DFT results

HSE predicts that HSi2O3F (space group C2, #5) has a computed band gap E_g of 8.15 eV. r2SCAN+U gives CoCuO3 (space group P1, #1) a magnetic moment of 0.20 μB/atom. GGA-PBE gives Rh2NpAs2 (space group I4/mmm, #139) a maximum on-site magnetic moment of 3.72 μ_B, a magnetisation μ_0M of 0.00 T, a magnitude of the spin polarization at the Fermi level of 0.0 % and an energy of the lowest non-ferromagnetic order relative to the ferromagnetic state of -70 meV per magnetic atom. r²SCAN predicts that Pt4Rh4B (space group I4/mmm, #139) has a cell volume per atom of 13.9 Å³ per atom.